Calculated properties

* monoclinic Rb2TeBr4I2 in C2/m: DFT (LDA) conduction-band effective mass 0.44 mₑ